Simulation summary

crystal & symmetry & theory & remark & net magnetization [Bohr magnetons per atom] \\
\hline
ordered Hf$_{0.5}$Zr$_{0.5}$O$_2$ & P2$_1$/m, monoclinic & r²SCAN & - & 0.0 \\
CeRu3Al2 & P-3m1 & r²SCAN & - & 0.0 \\
Cu2PO4 & I-42m & vdW-DF3-opt2 & the magnetic order is undecided & 0.1 \\
K3 Sb1 Se3 & R3c, rhombohedral & r²SCAN & - & 0.0 \\